First-principles data

Crystal  Symmetry  System  Functional  Calculated smallest direct gap [eV]
Tl<sub>2</sub>ZrBr<sub>6</sub>  R-3, #148  -  LDA  2.445
Al<sub>3</sub>BN<sub>2</sub>P<sub>2</sub>  P3m1, #156  (11-20) surface, 6.6 Å thick film  HSE12s  2.448